[harmonic transition-state theory on r2SCAN+rVV10//rev-vdW-DF2] the reaction (CH3)2NNH2* → CH3N(CH2)NH2* + H* on Ir(111) precovered with 11.6 F per nm², 1.03 nm² cell (remark: the same calculation in rev-vdW-DF2 missed its lab check on clean surfaces' barriers; any barrier to entering the layer is left out; may be too fast, as any rise to the separated fragments isn't counted): log10 of the reactive uptake coefficient at 300 °C, excluding site blocking by the layer = 0.0
[harmonic transition-state theory on optB88-vdW//rev-vdW-DF2] reaction Ru(EtCp)(dmpd)* → Ru(cyclo[C(CHCH3)CHCHCHCH])(dmpd)* + H* on Ru(0001) precovered with 7.5 NH per nm², 1.59 nm² cell, dmpd: 2,4-dimethylpentadienyl (remark: the same calculation in rev-vdW-DF2 missed its lab check on clean surfaces' barriers; any barrier to entering the layer is left out; may be too fast, as any rise to the separated fragments isn't counted): log10 of the reactive uptake coefficient at 300 °C, excluding site blocking by the layer = -3.8
[harmonic transition-state theory on r2SCAN+rVV10//rev-vdW-DF2] reaction AlH3(N(CH3)3)* → AlH3* + N(CH3)3* on Al-terminated θ-CuAl2(001) precovered with 8.2 Cl per nm², surface cell area 1.46 nm² (remark: the same calculation in rev-vdW-DF2 missed its lab check on clean surfaces' barriers; the surface itself rearranges; any barrier to entering the layer is left out; no saddle, and the path may rise further; may be too fast, as any rise to the separated fragments isn't counted): log10 of the reactive uptake coefficient at 300 °C, excluding site blocking by the layer = 0.0
[harmonic transition-state theory on r2SCAN+rVV10//rev-vdW-DF2] the reaction Mo(C6H6)2* → Mo(cyclo[CCHCHCHCHCH])(C6H6)* + H* on Mo(110) precovered with 11.4 O per nm², 1.75 nm² cell (remark: the same calculation in rev-vdW-DF2 missed its lab check on clean surfaces' barriers; the layer has a lower arrangement that the search missed; the barrier may be too high, as the path starts above the reactants' lowest state; the layer rearranges into a higher form than its reference, and a lower one may exist): log10 of the reactive uptake coefficient at 300 °C, excluding site blocking by the layer = 0.0
[harmonic transition-state theory on RPBE//rev-vdW-DF2] dissociation of adsorbed AlH2F into adsorbed AlHF and H on Rh(111): log10 γ at 300 °C, γ = reaction probability per gas-surface collision = 0.0
[harmonic transition-state theory on RPBE//rev-vdW-DF2] Cl loss from TiCl4* to give TiCl3* and Cl* on the Si-terminated (111) facet of C54-type TiSi2 already carrying 8.8 Si adatoms per nm², surface cell area 1.36 nm² (remark: may be too fast, as any rise to the separated fragments isn't counted): log10 γ at 300 °C, γ = reaction probability per gas-surface collision = -12.6
[harmonic transition-state theory on optB88-vdW//rev-vdW-DF2] bond cleavage in SiF4* forming SiF3* + F* on Si-terminated tetragonal MoSi2(112) after preadsorption of 14.5 F atoms nm⁻², surface cell area 1.24 nm² (remark: the same calculation in rev-vdW-DF2 missed its lab check on clean surfaces' barriers; the layer has a lower arrangement that the search missed; the surface itself rearranges; counts from the reactant's rearranged layer; the top may be too high, as its layer is in a higher form than the reactant's; may include a further rebuilding of the surface; only an estimate, as no saddle converged): log10 of the reactive uptake coefficient at 300 °C, excluding site blocking by the layer = -29.8
[harmonic transition-state theory on RPBE//rev-vdW-DF2] CH2NH* → CHNH* + H* on Si/Ti-terminated Ti5Si3(0001) (remark: the program warned about an electronic state): log10 γ at 300 °C, γ = reaction probability per gas-surface collision = 0.0